Calculated properties

HSE06 on r2SCAN geometries gives an O atom (bonded to 4 In; 3.56 Å from the defect) at an O vacancy holding two H (charge +2; as one H on metal and a hydroxyl; the missing O was bonded to 3 In; nearest metals In at 1.9 Å, In at 2.2 Å, In at 2.7 Å, In at 3.1 Å and In at 3.3 Å) in amorphous In-Zn oxide (In:Zn = 5:1) (remark: such values missed their lab check; a learned potential made the glass) an oxygen-17 quadrupolar coupling C_Q of 1.84 MHz. DD-PBE0 on HSE06 geometries gives vanadium replacing Ge in rutile GeO<sub>2</sub> (charge 0, spin 1/2, about D2h symmetry) a total spin population on the Ge atoms of 0.03 electrons, a total spin population on the O atoms of -0.01 electrons and a total spin population on the V atoms of 0.98 electrons.